GaN:Mg,Zr (8.33 and 8.33 cat%, respectively), layered hexagonal structure with the layers fixed flat, clamped to the wurtzite phase's (0001) plane at -2% biaxial strain, one quasi-random Ga40Mg4Zr4N48 cell / r2SCAN+rVV10 (remark: not checked against measurements) / a 3.168 Å / unit-cell dimension along the c axis 5.207 Å
OH-terminated α-cristobalite SiO₂(101) with 4.9 single Si-OH groups per nm², band of the Si-O stretch of OH bonded to Si (mixed with the bend of OH bonded to Si; motion of the slab's own bonds; the lower in wavenumber of 2 such; 3 modes per cell) at the reacting site before the step O-HfCl3* + glycol → O-HfCl2(OCH2CH2OH)* + HCl (earlier: HfCl4 binds at O-H and loses Cl as HCl), 1.6 nm² cell / PBEsol (remark: not checked against measurements; rough, from few k-points) / sum of the two in-plane components of the infrared intensity per cell 350 km/mol
cadmium(II) telluride, Cu_Cd, net spin 1 μB at charge 0 and 0 μB at charge -1 / HISS (remark: this method missed its lab check) / ε(0/1-) − Ev 0.22 eV / Ec − ε(0/1-) 1.63 eV [experimental value: CdTe (F-43m): defect level above the valence band 147 meV (for Cu, acceptor, substitutional, photoluminescence), defect level above the valence band 0.15 eV (for Cu, acceptor, photoluminescence)]
octafluorocyclobutane adsorbed on hydroxylated bixbyite In2O3(111), with 3.4 bridging OH per nm², coverage 0.56 per nm², intact / r2SCAN+rVV10 (remark: not checked against measurements) / adsorption energy (negative if bound) -0.55 eV
O-vacancy defect near the interface of an amorphous HfO₂ film on amorphous In₂O₃, 5.4 Å into the amorphous HfO2 from interface 1, at a site bonded to 2 Hf / HSE06 (remark: one site in one model; one charge is only metastable; a nearby site is lower; a lower state of another sort isn't counted; not converged with the cell's size; a lower structure may be missing; this method missed its lab check; includes rebonding) / vertical transition level relative to the a-In₂O₃ valence band maximum, q = +1 → +2 0.93 eV / relaxation energy after the vertical transition from charge +1 to +2 2.75 eV / mass-weighted displacement ΔQ between charge states +2 and +1 21.3 amu^½ Å
m-zirconium(IV) oxide, F_O-Cl_O complex, charge -1, spin 1/2, on the O site with 3 Zr at a mean 2.09 Å and the O site with 3 Zr at a mean 2.09 Å, about C1 symmetry, nucleus: Zr with 5 O at 2.11 to 2.27 Å, 1 F at 2.35 Å and 1 Cl at 2.41 Å, 4.52 Å from the atom with the most spin / DD-PBE0 on HSE06 geometries (remark: not checked against measurements; this charge is never the stable one) / ⁹¹Zr quadrupole coupling constant CQ -42.3 MHz
an extra Ni atom in amorphous Ta2O5, charge +2, mean over cells / r2SCAN+rVV10 on r2SCAN geometries (remark: not checked against measurements; a learned potential made the glass) / migration barrier over 10 Å from the lowest-energy site 1.51 eV
RhO on the (100) surface of rhodium / RPBE//rev-vdW-DF2 (remark: the same calculation in rev-vdW-DF2 missed its lab check) / formation energy (reference species: Rh(s), H₂O(g), H₂(g)) 1.48 eV
ZnEt2 adsorbed on bare amorphous Al2O3, coverage 0.90 per nm², reacted: split into ZnC2H5 (on O) and C2H5 (on Al), 1 Zn-C bond opened / rev-vdW-DF2//r2SCAN+rVV10 (remark: not checked against measurements; one small patch, and a learned potential made the glass; other products may be lower) / reaction energy for chemisorption from the gas, with reaction at the surface (negative = exothermic) -1.68 eV
cubic ordered Mg₀.₂₅Zn₀.₇₅Se (P4̄3m), As_Mg, an ordered alloy / r2SCAN / Bader charge of the As atom in charge state +2 0.65 e / Bader charge of the As atom in charge state +1 0.66 e / Bader charge of the As atom in charge state 0 0.43 e / Bader charge of the As atom in charge state -1 0.20 e
adsorbed layer of atomic oxygen on the Al-terminated NiAl(100) surface, 10.6 O atoms/nm² / BEEF-vdW on rescaled rev-vdW-DF2 geometries (remark: the same calculation in rev-vdW-DF2 missed its lab check on pure metals; the clean slab may be magnetic; the layer reconstructs the surface, and other reconstructions may be lower; metastable, as a structure with a displaced host atom lies lower) / layer adsorption energy per O atom, referenced to H₂O(g) minus H₂(g), exothermic negative -1.94 eV
adsorbate-free Ru (0001) facet, O atom (bonded to P, and to Ru of the surface) of intact adsorbed BuPO3H2, coverage 0.63 per nm² / PBEsol ΔSCF on r2SCAN+rVV10 geometries (remark: its lab check passed, but had no case like this) / EB(O 1s) (EF = 0, calibrated to one experimental line) 531.43 eV
α-In₂Se₃-type monolayer of AlInSe₂Te with Se-Al-Te-In-Se stacking from the bottom, the polar form is the one with its fourfold metal below, in a form with sixfold metals and the middle anion centred (AbCaB), on its own relaxed lattice / LDA (remark: not checked against measurements; rough, as the gap is nearly or fully closed; the gap closes away from the polar form, so it's sensitive to the k-mesh; the polar form is unstable) / total-energy difference E − E(polar) -184.07 meV per 5-atom cell
bare (110)-oriented Mo, band of the symmetric C-H stretch of CH3 bonded to Si (one mode per cell) at the reacting site after the step SiMe3(NMe2) → SiMe3* + NMe2*, 1.1 nm² cell / rev-vdW-DF2 (remark: the product may have lower forms) / average interatomic distance in the bonds that stretch 1.104 Å
Ni(iPr-dad)2 adsorbed on Al-terminated Ni2Al3(10-11), iPr-dad: 1,4-diisopropyl-1,4-diazabutadiene / rev-vdW-DF2 / adsorption-induced change in zero-point energy -0.03 eV / sum of net atomic Bader charges over the adsorbate -1.69 e / Δφ on adsorption at 1.93 nm² per adsorbate -0.73 eV / highest harmonic vibrational frequency of the adsorbate 3052 cm⁻¹
polar Pca2₁ Hf₀.₅Zr₀.₅O₂ with cation-site fractions of 6.25% Mg and 6.25% W, stress-free, one quasi-random Hf14Zr14Mg2W2O64 cell, single domain, axis 1 the long one and 3 along the polarization as counted from fluorite / r2SCAN (remark: not checked against measurements) / stiffness matrix element C11 307 GPa / stiffness matrix element C22 375 GPa / stiffness matrix element C33 373 GPa / stiffness matrix element C23 119 GPa / stiffness matrix element C13 82 GPa / stiffness matrix element C12 116 GPa